Computed values

DFT (r2SCAN) run on Pb3Hf6C4 (P63/mmc, no. 194) finished: density = 12.57 g/cm³, energy above competing phases = 34 meV/atom, cohesive energy = 6.70 eV/atom, states at Fermi level = 0.43 per eV per atom
DFT (r2SCAN) run on Hf2SiN4 (Fd-3m, no. 227) finished: shear modulus = 158 GPa, Young's modulus = 392 GPa
DFT (r2SCAN) run on Ir2Ta4N (Fd-3m, no. 227) finished: volume = 15.0 Å³/atom
DFT (r2SCAN) run on WMo2Ni3Pd3 (Pmmn) finished: bulk modulus = 252 GPa
DFT (r2SCAN) run on AlB2-type lutetium diboride finished: bulk modulus = 183 GPa
r2SCAN+rVV10 run on HfInAgS4 (P4122, no. 91) finished: computed band gap = 1.27 eV
hybrid DFT (HSE06) run on Ca3GeI2 (C2/m, no. 12) finished: computed least direct gap = 1.36 eV
r2SCAN+U run on Ca8Ni15SiO40 (Pm, no. 6) finished: bulk modulus = 99 GPa